At the DFT (PBEsol) level, MgZnO2 in P3m1 shows a mass density of 4.260 g/cm^3, an average distance from each atom to its closest neighbor of 1.973 angstrom, a unit cell dimension a of 3.267 angstrom, a lattice parameter c of 5.130 angstrom and a minimum distance from Zn to any other atom of 1.981 angstrom.